Computed values

We ran r2SCAN on a Ga dangling bond (backed by two As and one O) with added H near the interface of Al2O3 on Ga-terminated GaAs(001) (0.5 Å into the GaAs from interface 2, the lower cation-terminated (001) face of GaAs against Al2O3) (remark: one site in one model; this method missed its lab check) and found that its bond length Ga-H (q = 0) is 1.554 Å, its harmonic Ga–H stretching wavenumber in charge state 0 is 1953 cm^-1, its Ga-H stretching-mode wavenumber including anharmonicity, charge state 0 is 1894 cm^-1, its harmonic ω(Ga-D) at charge state 0 is 1391 cm^-1 and its anharmonic ν(Ga-D), q = 0 is 1361 cm^-1.